Simulation summary

Σ5 (110)/(7-10)[001] asymmetric tilt grain boundary in fcc Rh
functional: PBEsol + Landauer transport
remark: the same calculation in r2SCAN missed its lab check
area-normalized resistance: 0.476 fΩ m²
mean electron reflectance with the (110) grain as the incident side: 52.1 %
mean electron reflectance with the (7-10) grain as the incident side: 53.2 %
Landauer–Büttiker conductance per unit area: 1.105 ×10¹⁵ S/m²

bcc Mo(110)/melt-quenched Mo2O5/bcc Mo(110) junction with a Mo2O5 thickness of about 4 Å, energetically most favorable of 3 small supercell samples, bottom-to-top layer order, in-plane alignment with close-packed rows parallel
functional: LAK + Landauer transport
remark: the same calculation in r2SCAN missed its lab check on sharp joins of pure metals; a learned potential made the glass; the film has reacted with the leads
area-normalized resistance: 3.41 fΩ m²
R̄: 79.2 %
Landauer–Büttiker conductance per unit area: 0.2324 ×10¹⁵ S/m²

asymmetric 41.0° grain boundary (1 -11 7)/(3 -3 1) (Σ57) in fcc Cu
functional: r2SCAN + Landauer transport
remark: this method missed its lab check; a lower structure may exist
area-normalized resistance: 0.193 fΩ m²
mean electron reflectance with the (1 -11 7) grain as the incident side: 18.8 %
mean electron reflectance with the (3 -3 1) grain as the incident side: 17.7 %
Landauer–Büttiker conductance per unit area: 0.9463 ×10¹⁵ S/m²

the asymmetric 61.9° grain boundary (1 -5 5)/(-7 -1 1) (Σ17) in fcc Al
functional: r2SCAN + Landauer transport
remark: this method missed its lab check
area-normalized resistance: 0.373 fΩ m²
mean electron reflectance with the (1 -5 5) grain as the incident side: 32.4 %
mean electron reflectance with the (-7 -1 1) grain as the incident side: 36.6 %
Landauer–Büttiker conductance per unit area: 0.9256 ×10¹⁵ S/m²

Σ37 (610)[001] symmetric tilt grain boundary in rock-salt TiN
functional: r2SCAN + Landauer transport
remark: this method missed its lab check on pure metals' clean boundaries; may not be converged
area-normalized resistance: 1.63 fΩ m²
R̄: 65.1 %
Landauer–Büttiker conductance per unit area: 0.4008 ×10¹⁵ S/m²

78° (-7 -4 5)/(-8 -1 -5) asymmetric grain boundary in θ-CuAl2
functional: LAK + Landauer transport
remark: the same calculation in r2SCAN missed its lab check on pure metals' clean boundaries
area-normalized resistance: 0.983 fΩ m²
mean electron reflectance with the (-7 -4 5) grain as the incident side: 48.3 %
mean electron reflectance with the (-8 -1 -5) grain as the incident side: 47.7 %
Landauer–Büttiker conductance per unit area: 0.4887 ×10¹⁵ S/m²

Al3Sc(111)/N/Al3Sc(111) contact (L1_2 leads, 8.1 N atoms/nm²), stacking from bottom to top, close-packed rows parallel, leads aligned
functional: r2SCAN + Landauer transport
remark: this method missed its lab check on sharp joins of pure metals; an idealized interface; a lower structure may exist
area-normalized resistance: 2.47 fΩ m²
R̄: 57.1 %
Landauer–Büttiker conductance per unit area: 0.2315 ×10¹⁵ S/m²

the Si-terminated fluorite NiSi2(111) / 8 Cl atoms per nm² / Si-terminated fluorite NiSi2(111) junction, listed from the bottom up, close-packed rows parallel, the two leads aligned
functional: r2SCAN + Landauer transport
remark: this method missed its lab check on sharp joins of pure metals; an idealized interface
area-normalized resistance: 55.0 fΩ m²
R̄: 96.9 %
Landauer–Büttiker conductance per unit area: 0.01763 ×10¹⁵ S/m²

the hcp Ru(0001) / Al-terminated θ-CuAl2(110) junction, listed from the bottom up, matched at 3:1 surface cells, strained by up to 2.3%, close-packed rows parallel
functional: LAK + Landauer transport
remark: the same calculation in r2SCAN missed its lab check on sharp joins of pure metals; an idealized interface
area-normalized resistance: 1.84 fΩ m²
mean electron reflection probability for incidence from the lower Ru: 77.9 %
R̄ (incident from the upper CuAl2): 58.4 %
Landauer–Büttiker conductance per unit area: 0.3711 ×10¹⁵ S/m²

asymmetric Σ3 [1-10] tilt boundary of a (110)/(114) bicrystal of bcc W
functional: LAK + Landauer transport
remark: the same calculation in r2SCAN missed its lab check
area-normalized resistance: 1.92 fΩ m²
mean electron reflectance with the (110) grain as the incident side: 56.4 %
mean electron reflectance with the (114) grain as the incident side: 60.3 %
Landauer–Büttiker conductance per unit area: 0.3040 ×10¹⁵ S/m²

the Σ55 (756)[11-2] symmetric tilt grain boundary in fcc Ir
functional: PBEsol + Landauer transport
remark: the same calculation in r2SCAN missed its lab check
area-normalized resistance: 0.454 fΩ m²
R̄: 46.7 %
Landauer–Büttiker conductance per unit area: 1.030 ×10¹⁵ S/m²

asymmetric 26.5° grain boundary (7 -12 4)/(-13 -6 2) (Σ19) in fluorite CoSi2
functional: LAK + Landauer transport
remark: the same calculation in r2SCAN missed its lab check on pure metals' clean boundaries; a form of nearly equal energy has another resistance
area-normalized resistance: 1.94 fΩ m²
mean electron reflectance with the (7 -12 4) grain as the incident side: 61.1 %
mean electron reflectance with the (-13 -6 2) grain as the incident side: 60.7 %
Landauer–Büttiker conductance per unit area: 0.3140 ×10¹⁵ S/m²

Si-terminated fluorite CoSi2(111) / 4 atomic planes of bcc W(110) / Si-terminated fluorite CoSi2(111) junction, films in order from the bottom, supercell of 8/15/8 surface cells, strained ≤ 3.4% to match, close-packed rows of each film at 5° then 5° to those of the film below, no misorientation between the two leads
functional: PBEsol + Landauer transport
remark: the same calculation in r2SCAN missed its lab check on sharp joins of pure metals; an idealized interface
area-normalized resistance: 3.07 fΩ m²
R̄: 71.7 %
Landauer–Büttiker conductance per unit area: 0.2337 ×10¹⁵ S/m²

fcc-Ir(111)/rs-TaN(111)/fcc-Ir(111) with an N-terminated, 7-atomic-layer TaN film, films in order from the bottom, supercell of 4/3/4 surface cells, strained ≤ 0.7% to match, close-packed rows of each film at 30° then 30° to those of the film below, lower and upper leads as twin variants
functional: r2SCAN + Landauer transport
remark: this method missed its lab check on sharp joins of pure metals; an idealized interface; a lower structure may exist
area-normalized resistance: 3.23 fΩ m²
R̄: 85.9 %
Landauer–Büttiker conductance per unit area: 0.2655 ×10¹⁵ S/m²

asymmetric 21.8° tilt grain boundary about [0001], (5 -8 3 0)/(1 -1 0 0) in hcp Ru
functional: PBEsol + Landauer transport
remark: the same calculation in r2SCAN missed its lab check
area-normalized resistance: 0.721 fΩ m²
mean electron reflectance with the (5 -8 3 0) grain as the incident side: 51.5 %
mean electron reflectance with the (1 -1 0 0) grain as the incident side: 49.6 %
Landauer–Büttiker conductance per unit area: 0.7010 ×10¹⁵ S/m²

asymmetric 33.6° grain boundary (-2 -13 5)/(-3 -3 2) (Σ33) in CsCl-type ScAl
functional: LAK + Landauer transport
remark: the same calculation in r2SCAN missed its lab check on pure metals' clean boundaries; a lower structure may exist; may depend on the cell's size; a form of nearly equal energy has another resistance
area-normalized resistance: 4.50 fΩ m²
R̄: 62.6 %
Landauer–Büttiker conductance per unit area: 0.1392 ×10¹⁵ S/m²

C54 TiSi2(001) homojunction with 11.9 F at./nm² at the interface, named from the bottom of the stack upward, close-packed rows mutually parallel, a and c taken as the shortest and longest axes
functional: PBEsol + Landauer transport
remark: the same calculation in r2SCAN missed its lab check on sharp joins of pure metals; an idealized interface; a lower structure may exist
area-normalized resistance: 13.6 fΩ m²
R̄: 88.0 %
Landauer–Büttiker conductance per unit area: 0.06452 ×10¹⁵ S/m²

the bcc Mo(110) / about 7 Å of melt-quenched MoO2 / hcp Ru(0001) junction, the lowest in energy of 3 small samples, listed from the bottom up, matched at 14:15 surface cells, strained by up to 1.4%, each crystal's close-packed rows turned from the last one's by 11°
functional: LDA + Landauer transport
remark: the same calculation in r2SCAN missed its lab check on sharp joins of pure metals; a learned potential made the glass; the film has reacted with the leads; its magnetic state is unsure
area-normalized resistance: 4.66 fΩ m²
mean electron reflection probability for incidence from the lower Mo: 84.9 %
average electron reflection coefficient, incident from the top Ru: 88.8 %
Landauer–Büttiker conductance per unit area: 0.1865 ×10¹⁵ S/m²

Σ37 (743)[-111] symmetric tilt grain boundary in bcc Ta
functional: PBEsol+SOC + Landauer transport
remark: the same calculation in r2SCAN missed its lab check; may include another fault beside the boundary; may depend on the cell's size; the boundary changed form in its last relaxation
area-normalized resistance: 0.557 fΩ m²
R̄: 49.5 %
Landauer–Büttiker conductance per unit area: 0.8901 ×10¹⁵ S/m²

the fcc Cu(111) / 4 atomic planes of bcc Mo(110) / fcc Cu(111) junction, listed from the bottom up, matched at 10:8:10 surface cells, strained by up to 1.1%, each crystal's close-packed rows turned from the last one's by 6° then 6°, the two leads aligned
functional: r2SCAN + Landauer transport
remark: this method missed its lab check on sharp joins of pure metals; an idealized interface
area-normalized resistance: 1.44 fΩ m²
R̄: 61.6 %
Landauer–Büttiker conductance per unit area: 0.4267 ×10¹⁵ S/m²

asymmetric 48.9° grain boundary (1 -4 0)/(-10 -2 7) (Σ51) in CsCl-type NiAl
functional: LAK + Landauer transport
remark: the same calculation in r2SCAN missed its lab check on pure metals' clean boundaries; a form of nearly equal energy has another resistance
area-normalized resistance: 0.842 fΩ m²
mean electron reflectance with the (1 -4 0) grain as the incident side: 44.8 %
mean electron reflectance with the (-10 -2 7) grain as the incident side: 47.1 %
Landauer–Büttiker conductance per unit area: 0.5458 ×10¹⁵ S/m²

hcp/bcc Ti(0001)/W(110) heterointerface, lowest layer listed first, 14 and 15 surface cells matched, strain within 1%, close-packed rows parallel
functional: r2SCAN + Landauer transport
remark: this method missed its lab check; an idealized interface; may not be converged
area-normalized resistance: 2.84 fΩ m²
mean electron reflection probability for incidence from the lower Ti: 65.3 %
average electron reflection coefficient, incident from the top W: 70.5 %
Landauer–Büttiker conductance per unit area: 0.2389 ×10¹⁵ S/m²

bcc Mo(110) / δ-Ni2Si(010) junction, layers listed bottom to top, 9:2 commensurate supercell, up to 2.4% strain, close-packed directions misaligned by 6° between successive crystals
functional: LAK + Landauer transport
remark: the same calculation in r2SCAN missed its lab check on sharp joins of pure metals; an idealized interface
area-normalized resistance: 1.96 fΩ m²
mean electron reflection probability for incidence from the lower Mo: 70.5 %
R̄ (incident from the upper Ni2Si): 53.8 %
Landauer–Büttiker conductance per unit area: 0.3172 ×10¹⁵ S/m²

fcc Ir(111) / Si-terminated fluorite NiSi2(111) junction, layers listed bottom to top, 13:7 commensurate supercell, up to 1.4% strain, close-packed directions misaligned by 5° between successive crystals
functional: PBEsol+SOC + Landauer transport
remark: the same calculation in r2SCAN missed its lab check on sharp joins of pure metals; an idealized interface
area-normalized resistance: 2.10 fΩ m²
mean electron reflection probability for incidence from the lower Ir: 82.0 %
R̄ (incident from the upper NiSi2): 51.5 %
Landauer–Büttiker conductance per unit area: 0.3173 ×10¹⁵ S/m²